1. cubic yttrium oxide, Ge–H defect pair (Ge_{Y}–Hᵢ), charge state 0, C1 symmetry: PBEsol at r²SCAN's lattice d(H–O) at the defect 1.014 Å
2. monoclinic HfO2 [P21/c], La on Hf's site next to interstitial H, charge +1, C1 symmetry: RPBE at r²SCAN's lattice d(H–O) at the defect 0.982 Å, d(H···O) from the defect H to the closest acceptor it faces 1.832 Å
3. rhombohedral perovskite lanthanum aluminate, Ca–H defect pair (Ca_{La}–Hᵢ), charge state 0, C1 symmetry: DFT (r2SCAN) d(H–O) at the defect 0.987 Å, d(H···O) from the defect H to the closest acceptor it faces 1.694 Å, net integrated spin magnetization 0 Bohr magnetons